DFT results

[PBEsol ΔSCF on r2SCAN geometries] C (Fd-3m), Be on C's site next to Be on C's site, charge -2, atom: C with 3 C at 1.51 to 1.53 Å and 1 Be at 1.60 Å, 1.6 Å from the defect (remark: such values missed their lab check; one k-point can split like atoms by about 0.3 eV): core-level C 1s binding-energy shift (relative to the perfect crystal) = -3.61 eV
[HISS] bixbyite indium oxide (No. 206), complex of Ti incorporated on the In sublattice and the In vacancy, at In sites with 6 O neighbors (average 2.18 Å) and 6 O neighbors (average 2.19 Å), spin moment 1 μB in the -1 charge state and 0 μB in the -2 charge state, with the -1 charge state in a metastable structure (remark: one charge is never the lowest (negative U); the host also self-traps holes; such values missed their lab check): emission width at 0 K (hole capture at charge -2) = 0.49 eV
[r2SCAN+rVV10] amorphous InGaZnO4, reaction Zn-O + HBr → Zn-Br + H-O of one molecule with one Zn-O bond, at one 1.98 Å bond picked as typical, with the attacked Zn bonded to 4 O, and the leaving O to 3 Zn and 1 In at angles of 86°, 109° and 114° to the bond, in the product (remark: a learned potential made the glass; other bonds change too; the molecule falls apart with no barrier; the attacked bond doesn't fully break): distance from the attacked Zn to the leaving O = 2.16 Å, distance from the attacked Zn to the molecule's Br = 2.43 Å, distance from the molecule's Br to the transferred H = 2.58 Å, distance from the leaving O to the transferred H = 1.00 Å
[DD-r2SCAN] hexagonal La2O3 (P-3m1), Cr on La's site, net spin 0 μB at charge +3 and 1 μB at charge +2 (remark: such values missed their lab check): emission width at 0 K (electron capture at charge +3) = 0.49 eV